MnNi4In in F-43m | r2SCAN | states at the Fermi level per eV per atom of its element (Mn 3d): 0.16 | states at the Fermi level per eV per atom of its element (Ni 3d): 0.65 | states at the Fermi level per eV per atom of its element (In 5s): 0.11 | states at the Fermi level per eV per atom of its element (In 5p): 0.26
PtAgAu2 in P4/mmm | r2SCAN | plasma frequency: 7.12 eV | rms Fermi velocity: 9.13 ×10⁵ m/s | resistivity times mean free path: 9.30 ×10⁻¹⁶ Ω m² | lowest plasma frequency: 6.54 eV | highest plasma frequency: 7.39 eV | resistivity times mean free path along best axis: 8.28 ×10⁻¹⁶ Ω m²
Mg8Ir2In in C2/m | r2SCAN | width of hyperbolic range: 0.00 eV | mean interband ε2 from 800 to 2500 nm: 49
CaLa5Au6 in Immm | r2SCAN | electrons per atom (filled shells, La 5d): 2.3 | band centre from the Fermi level (filled shells, La 5d): -2.43 eV | electrons per atom (filled shells, La 4f): 0.2 | band centre from the Fermi level (filled shells, La 4f): -2.18 eV | electrons per atom (filled shells, Au 5d): 9.6 | band centre from the Fermi level (filled shells, Au 5d): -4.83 eV
Ba2Au3Si in Pmm2 | r2SCAN | states at the Fermi level per eV per atom of its element (Ba 5d): 0.46 | states at the Fermi level per eV per atom of its element (Au 5d): 0.085 | states at the Fermi level per eV per atom of its element (Si 3p): 1.00
SrLa2Ru in R-3m | r2SCAN | mean Bader charge (Sr): 0.15 e | mean Bader charge (La): 0.83 e | mean Bader charge (Ru): -1.81 e
K2CoBr2Cl4 in C2/m | r²SCAN+U+rVV10 | absorption of a small sphere in water (400 to 700 nm): 8.7 μm²/μm³ | absorption of a small sphere in water (700 to 1350 nm): 18 μm²/μm³
LaTiPt2Cu in I-4m2 | r2SCAN | field gradient's asymmetry (Cu): 0.00 | quadrupole coupling size (Cu): 13.7 MHz | highest NQR line (Cu): 6.87 MHz
RbCdMnCl5 in C2/c | HSE06 | computed least direct gap: 4.52 eV
CsCaBi in P4/nmm | r²SCAN+rVV10 | mean Bader charge (Cs): 0.68 e | mean Bader charge (Ca): 1.36 e | mean Bader charge (Bi): -2.04 e
Np2OCl8 in Immm | r²SCAN+rVV10 | distance to the next valence band of its spin: 0.02 eV
LaHf2Co2 in I4/mmm | r2SCAN | elastic constant (C11): 167 GPa | elastic constant (C12): 99.3 GPa | elastic constant (C13): 81.3 GPa | elastic constant (C33): 142 GPa | elastic constant (C44): 18.7 GPa | elastic constant (C66): 57.3 GPa
Ta2Mn3Fe in P63/mmc | r2SCAN | nearest neighbours (Mn–Mn): 2.40 Å | nearest neighbours (Mn–Fe): 2.44 Å | nearest neighbours (Ta–Mn): 2.84 Å
Bi2CuF11 in P-1 | r2SCAN | volume: 14.4 Å³ per atom
AlGeSe3 in P-31m | r²SCAN+rVV10 | shear modulus: 19.3 GPa | Young's modulus: 49.0 GPa | Poisson ratio: 0.27 | density: 4.76 g/cm³ | hydrostatic bulk modulus: 26.4 GPa | universal anisotropy index: 9.9
MgHgO2 in C2/c | r²SCAN shifted to the HSE06 gap | onset of direct absorption at 1 per μm: 3.83 eV | computed onset above band gap: 0.52 eV | onset of direct absorption at 10 per μm: 4.37 eV | direct absorption at 589 nm: 0.00 per μm | efficiency of an ideal solar cell 0.5 μm thick by direct absorption: 0.2 %
BaUBr6 in Cc | r²SCAN+rVV10 shifted to the HSE06 gap | onset of direct absorption at 1 per μm: 3.49 eV | computed onset above band gap: 0.45 eV | onset of direct absorption at 10 per μm: 5.50 eV | direct absorption at 589 nm: 0.00 per μm | efficiency of an ideal solar cell 0.5 μm thick by direct absorption: 1.0 %
RbZrS2F in P21/m | r²SCAN+rVV10 shifted to the HSE06 gap | refractive index at 589 nm (nearly perpendicular to the bc plane): 2.03 | refractive index at 589 nm (at 8° from c): 2.29 | refractive index at 589 nm (along b): 2.64
Sr2MnIr3Ge4 in P-4m2 | r2SCAN | field gradient Vzz (Sr): 2.22 ×10²¹ V/m² | field gradient's asymmetry (Sr): 0.39 | quadrupole coupling size (Sr): 16.4 MHz | highest NQR line (Sr): 2.69 MHz | field gradient Vzz (Mn): 3.18 ×10²¹ V/m² | field gradient's asymmetry (Mn): 0.00
TiCr2Mn in F-43m | r2SCAN | states at the Fermi level per eV per atom of its element (Ti 3d): 1.21 | states at the Fermi level per eV per atom of its element (Cr 3d): 0.45 | states at the Fermi level per eV per atom of its element (Mn 3d): 0.63
Rh9Ir2Cu in P4/mmm | r2SCAN | plasma frequency: 5.64 eV | rms Fermi velocity: 3.87 ×10⁵ m/s | resistivity times mean free path: 6.70 ×10⁻¹⁶ Ω m² | lowest plasma frequency: 4.00 eV | highest plasma frequency: 6.30 eV | resistivity times mean free path along best axis: 5.68 ×10⁻¹⁶ Ω m²
Ba2RuRhGa6 in Immm | r2SCAN | states at the Fermi level: 0.42 per eV per atom
K2MoO2(P2O7) in C2/c | r2SCAN | mean Bader basin volume (K): 20.3 Å³ | mean Bader basin volume (Mo): 9.0 Å³ | mean Bader basin volume (P): 2.8 Å³ | mean Bader basin volume (O): 17.0 Å³
AgCu2MnS4 in I-42m | r2SCAN | mean Bader charge (Ag): 0.49 e | mean Bader charge (Cu): 0.65 e | mean Bader charge (Mn): 1.22 e | mean Bader charge (S): -0.75 e
USiAsO in Pmmn | r2SCAN | mean Bader basin volume (U): 18.1 Å³ | mean Bader basin volume (Si): 19.3 Å³ | mean Bader basin volume (As): 25.0 Å³ | mean Bader basin volume (O): 10.8 Å³
GeSeS in Pmm2 | r²SCAN+rVV10 | elastic constant (C44): 9.9 GPa | elastic constant (C55): 7.0 GPa | elastic constant (C66): 1.3 GPa
PdPtCuAu in P4mm | r2SCAN | quadrupole coupling size (Cu): 1.99 MHz | highest NQR line (Cu): 0.995 MHz
ScRuIrSn in F-43m | r2SCAN | shear modulus: 109 GPa | Young's modulus: 276 GPa | Poisson ratio: 0.27 | density: 11.7 g/cm³ | hydrostatic bulk modulus: 198 GPa | universal anisotropy index: 0.03
SrVGe3 in P63/mmc | r2SCAN | field gradient Vzz (Sr): 1.08 ×10²¹ V/m² | field gradient's asymmetry (Sr): 0.10 | quadrupole coupling size (Sr): 7.95 MHz | highest NQR line (Sr): 1.32 MHz | field gradient Vzz (V): -2.27 ×10²¹ V/m² | field gradient's asymmetry (V): 0.07
Nb2Mn3Si in P63/mmc | r2SCAN | shear modulus: 113 GPa | Young's modulus: 279 GPa | Poisson ratio: 0.24 | density: 7.67 g/cm³ | hydrostatic bulk modulus: 180 GPa | universal anisotropy index: 0.03
FrLi(NH2)2 in P6222 | HSE06 | computed least direct gap: 3.19 eV | computed band gap with spin-orbit coupling: 3.16 eV | computed least direct gap with spin-orbit coupling: 3.16 eV
Fe3Ni in Pm-3n | r2SCAN | nearest neighbours (Fe–Fe): 2.27 Å | nearest neighbours (Fe–Ni): 2.54 Å